| Formula | Space group | Theory | Mean distance from Mn to its 9 nearest neighbours [Å] | Mean distance from Ti to its 9 nearest neighbours [Å] |
|---|---|---|---|---|
| TiMn7Ge4 | C2/m | GGA-PBEsol | 2.553 | 2.559 |